Computed values

At the HSE06 on r2SCAN geometries level, an O atom (bonded to 4 Zn at 1.94 to 2.02 Å) in amorphous phase of In-Ga-Zn-O with 2:1:2 cation stoichiometry (defect-free, quenched sample 5) (remark: such values missed their lab check; a learned potential made the glass) shows a quadrupole coupling C_Q of ¹⁷O of -1.97 MHz.

According to DFT-r2SCAN, an O atom (bonded to 3 Ga; 3.10 Å from the defect) at interstitial H (charge -1; as a hydroxyl; nearest metals Ga at 2.5 Å, Zn at 2.5 Å, Ga at 2.6 Å, Ga at 2.7 Å and Ga at 2.9 Å) in amorphous Ga-Zn oxide (Ga:Zn = 5:1) (remark: such values missed their lab check; a learned potential made the glass; metals trap two of the electrons) has a quadrupole coupling C_Q of ¹⁷O of 5.68 MHz and a field-gradient asymmetry η of 0.39.

According to LAK on r2SCAN geometries, an O atom (bonded to 1 Ga and 3 Zn; 3.82 Å from the defect) at an O vacancy (charge +2; the missing O was bonded to 4 Zn; nearest metals Zn at 2.1 Å, Zn at 2.6 Å, Zn at 2.8 Å, Zn at 2.9 Å and Ga at 3.5 Å) in amorphous phase of In-Ga-Zn-O with 1:3:6 cation stoichiometry (remark: such values missed their lab check; a learned potential made the glass) has a quadrupole coupling C_Q of ¹⁷O of -1.55 MHz.

According to HSE06 on r2SCAN geometries, an O atom (bonded to 1 In and 2 Ga at 1.83 to 2.05 Å) in amorphous indium gallium oxide with an atomic In:Ga ratio of 1:2 (defect-free, quenched sample 6) (remark: such values missed their lab check; a learned potential made the glass) has a quadrupole coupling C_Q of ¹⁷O of 5.94 MHz.

At the LAK on r2SCAN geometries level, an O atom (bonded to 2 In and 2 Zn; 2.93 Å from the defect) at two interstitial H from a split H2 (charge 0; as one H on metal and a hydroxyl; the metals nearest to either H are Zn at 1.7 Å, Zn at 1.8 Å, Zn at 2.2 Å, In at 2.6 Å and In at 2.8 Å) in amorphous phase of In-Ga-Zn-O with 2:1:3 cation stoichiometry (remark: such values missed their lab check; a learned potential made the glass) shows a quadrupole coupling C_Q of ¹⁷O of 1.17 MHz.

According to LAK on r2SCAN geometries, an O atom (bonded to 3 In and 1 Zn; 3.03 Å from the defect) at an O vacancy holding one H (charge +1; as H on metal; the missing O was bonded to 3 In and 1 Zn; nearest metals In at 2.3 Å, In at 2.4 Å, In at 2.4 Å, Zn at 2.7 Å and In at 2.9 Å) in amorphous In-Zn oxide (In:Zn = 2:1) (remark: such values missed their lab check; a learned potential made the glass; the structure isn't a minimum in HSE06; includes a lasting rearrangement of the glass) has a quadrupole coupling C_Q of ¹⁷O of 1.48 MHz.

At the LAK on r2SCAN geometries level, an O atom (bonded to 2 Ga and 1 Zn; 3.56 Å from the defect) at an O vacancy holding two H (charge 0; as two H on metals; the missing O was bonded to 2 Ga and 2 Zn; nearest metals Zn at 1.7 Å, Ga at 2.0 Å, Ga at 2.2 Å, Zn at 2.4 Å and Zn at 3.5 Å) in amorphous gallium zinc oxide with an atomic Ga:Zn ratio of 2:1 (remark: such values missed their lab check; a learned potential made the glass) shows a quadrupole coupling C_Q of ¹⁷O of 5.23 MHz.

According to LAK on r2SCAN geometries, an O atom (bonded to 1 In and 2 Ga; to 2 In and 2 Ga without the defect; 2.90 Å from the defect) at an O vacancy (charge +2; the missing O was bonded to 2 In and 1 Ga; nearest metals In at 2.2 Å, In at 2.2 Å, Ga at 2.9 Å, In at 3.1 Å and Ga at 3.2 Å) in amorphous indium gallium oxide with an atomic In:Ga ratio of 2:1 (remark: such values missed their lab check; a learned potential made the glass; the sign means little, as η is near 1) has a quadrupole coupling C_Q of ¹⁷O of 4.82 MHz.

According to HSE06 on r2SCAN geometries, an O atom (bonded to 2 In and 1 Ga; 2.53 Å from the defect) at interstitial H (charge -1; as H on metal; nearest metals Ga at 1.8 Å, In at 2.1 Å, In at 2.3 Å, In at 3.0 Å and Ga at 3.3 Å) in amorphous In-Ga oxide (In:Ga = 1:1) (remark: such values missed their lab check; a learned potential made the glass; usually not the lowest form at this charge) has a quadrupole coupling C_Q of ¹⁷O of 6.02 MHz.

At the DFT-r2SCAN level, an O atom (bonded to 4 In; 3.07 Å from the defect) at an O vacancy (charge +2; the missing O was bonded to 3 In; nearest metals In at 2.1 Å, In at 2.1 Å, In at 2.7 Å, Zn at 3.0 Å and In at 3.8 Å) in amorphous indium zinc oxide with an atomic In:Zn ratio of 5:1 (remark: such values missed their lab check; a learned potential made the glass) shows a quadrupole coupling C_Q of ¹⁷O of -2.50 MHz and a field-gradient asymmetry η of 0.83.

At the HSE06 on r2SCAN geometries level, an O atom (bonded to 3 Ga; 3.32 Å from the defect) at interstitial H (charge -1; as a hydroxyl; nearest metals Ga at 2.4 Å, Ga at 2.5 Å, Ga at 2.5 Å, Ga at 2.7 Å and Ga at 2.8 Å) in amorphous In-Ga oxide (In:Ga = 1:5) (remark: such values missed their lab check; a learned potential made the glass; metals trap two of the electrons, and in HSE06 such forms are almost never as stable as charge +1) shows a quadrupole coupling C_Q of ¹⁷O of 5.02 MHz.

According to LAK on r2SCAN geometries, an O atom (bonded to 1 In, 1 Ga and 2 Zn; 3.69 Å from the defect) at an O vacancy (charge 0; the missing O was bonded to 3 Ga; nearest metals Ga at 1.6 Å, Ga at 2.5 Å, Zn at 2.6 Å, Ga at 2.6 Å and Ga at 3.3 Å) in amorphous phase of In-Ga-Zn-O with 1:3:2 cation stoichiometry (remark: such values missed their lab check; a learned potential made the glass) has a quadrupole coupling C_Q of ¹⁷O of 3.53 MHz.

According to HSE06 on r2SCAN geometries, an O atom (bonded to 2 In, 1 Ga and 1 Zn; 3.78 Å from the defect) at an O vacancy with one H 2.8 Å away (charge -1; as H on metal; the missing O was bonded to 3 In; the metals nearest to the vacant site are In at 1.6 Å, In at 1.8 Å, In at 2.3 Å, In at 3.2 Å and Ga at 3.6 Å) in amorphous In-Ga-Zn oxide (In:Ga:Zn = 3:1:1) (remark: such values missed their lab check; a learned potential made the glass; it may ionize in a larger cell; metals trap two of the electrons, and in HSE06 such forms are almost never as stable as charge +1) has a quadrupole coupling C_Q of ¹⁷O of 1.90 MHz.

According to HSE06 on r2SCAN geometries, an O atom (bonded to 1 In and 2 Ga; 3.20 Å from the defect) at interstitial H (charge -1; as a hydroxyl; nearest metals Ga at 2.4 Å, Ga at 2.7 Å, In at 2.8 Å, In at 3.0 Å and Ga at 3.1 Å) in amorphous phase of In-Ga-Zn-O with 1:4:1 cation stoichiometry (remark: such values missed their lab check; a learned potential made the glass; metals trap two of the electrons, and in HSE06 such forms are almost never as stable as charge +1) has a quadrupole coupling C_Q of ¹⁷O of 5.25 MHz.

According to LAK on r2SCAN geometries, an O atom (bonded to 2 Ga and 1 Zn; 2.65 Å from the defect) at interstitial H (charge -1; as H on metal; nearest metals Ga at 1.5 Å, Zn at 2.3 Å, Ga at 3.1 Å, Ga at 3.2 Å and Ga at 3.2 Å) in amorphous phase of In-Ga-Zn-O with 1:2:1 cation stoichiometry (remark: such values missed their lab check; a learned potential made the glass; usually not the lowest form at this charge) has a quadrupole coupling C_Q of ¹⁷O of 5.08 MHz.

At the DFT-r2SCAN level, an O atom (bonded to 2 Ga and 1 Zn at 1.83 to 2.03 Å) in amorphous phase of In-Ga-Zn-O with 2:3:1 cation stoichiometry (defect-free, quenched sample 3) (remark: such values missed their lab check; a learned potential made the glass) shows a quadrupole coupling C_Q of ¹⁷O of 5.80 MHz and a field-gradient asymmetry η of 0.78.

According to LAK on r2SCAN geometries, an O atom (bonded to 1 In and 2 Zn; to 2 In and 2 Zn without the defect; 3.93 Å from the defect) at an O vacancy holding one H (charge -1; as H on metal; the missing O was bonded to 1 In and 3 Zn; nearest metals Zn at 1.3 Å, In at 2.0 Å, Zn at 2.1 Å, Zn at 2.3 Å and Zn at 3.1 Å) in amorphous indium zinc oxide with an atomic In:Zn ratio of 1:3 (remark: such values missed their lab check; a learned potential made the glass; it may ionize in a larger cell; metals trap two of the electrons, and in HSE06 such forms are almost never as stable as charge +1) has a quadrupole coupling C_Q of ¹⁷O of 3.18 MHz.

According to HSE06 on r2SCAN geometries, an O atom (bonded to 2 Ga and 1 Zn; 2.78 Å from the defect) at an O vacancy holding one H (charge -1; as H on metal; the missing O was bonded to 1 Ga and 3 Zn; nearest metals Ga at 1.8 Å, Zn at 2.6 Å, Zn at 2.6 Å, Zn at 2.7 Å and Ga at 2.8 Å) in amorphous Ga-Zn oxide (Ga:Zn = 1:1) (remark: such values missed their lab check; a learned potential made the glass; metals trap two of the electrons; includes a lasting rearrangement of the glass) has a quadrupole coupling C_Q of ¹⁷O of 5.79 MHz.

According to DFT-r2SCAN, an O atom (bonded to 1 In and 3 Zn; 2.64 Å from the defect) at an O vacancy with one H 2.6 Å away (charge +1; as H on metal; the missing O was bonded to 1 In and 3 Zn; the metals nearest to the vacant site are Zn at 2.4 Å, Zn at 2.6 Å, Zn at 2.7 Å, In at 2.9 Å and Zn at 3.1 Å) in amorphous indium zinc oxide with an atomic In:Zn ratio of 1:5 (remark: such values missed their lab check; a learned potential made the glass; includes a lasting rearrangement of the glass) has a quadrupole coupling C_Q of ¹⁷O of -2.07 MHz and a field-gradient asymmetry η of 0.31.

At the HSE06 on r2SCAN geometries level, an O atom (bonded to 3 In and 1 Zn at 1.93 to 2.62 Å) in amorphous indium zinc oxide with an atomic In:Zn ratio of 1:1 (defect-free, quenched sample 7) (remark: such values missed their lab check; a learned potential made the glass) shows a quadrupole coupling C_Q of ¹⁷O of -3.42 MHz.

According to HSE06 on r2SCAN geometries, an O atom (bonded to 3 In at 2.07 to 2.25 Å) in amorphous phase of In-Ga-Zn-O with 4:1:1 cation stoichiometry (defect-free, quenched sample 6) (remark: such values missed their lab check; a learned potential made the glass; the sign means little, as η is near 1) has a quadrupole coupling C_Q of ¹⁷O of 3.20 MHz.

At the DFT-r2SCAN level, an O atom (bonded to 3 In and 1 Zn at 2.00 to 2.23 Å) in amorphous phase of In-Ga-Zn-O with 5:1:6 cation stoichiometry (defect-free, quenched sample 7) (remark: such values missed their lab check; a learned potential made the glass) shows a quadrupole coupling C_Q of ¹⁷O of 2.14 MHz and a field-gradient asymmetry η of 0.28.

According to HSE06 on r2SCAN geometries, an O atom (bonded to 3 In; 3.35 Å from the defect) at interstitial H (charge +1; as a hydroxyl; nearest metals In at 2.5 Å, In at 2.6 Å, Zn at 2.6 Å, In at 2.7 Å and Zn at 2.7 Å) in amorphous phase of In-Ga-Zn-O with 5:1:3 cation stoichiometry (remark: such values missed their lab check; a learned potential made the glass) has a quadrupole coupling C_Q of ¹⁷O of 4.87 MHz.

According to HSE06 on r2SCAN geometries, an O atom (bonded to 2 Ga and 1 Zn; 3.86 Å from the defect) at interstitial H (charge -1; as H on metal; nearest metals Zn at 1.7 Å, Zn at 1.8 Å, Ga at 3.1 Å, Zn at 3.1 Å and Ga at 3.2 Å) in amorphous In-Ga-Zn oxide (In:Ga:Zn = 3:2:1) (remark: such values missed their lab check; a learned potential made the glass; usually not the lowest form at this charge) has a quadrupole coupling C_Q of ¹⁷O of 5.20 MHz.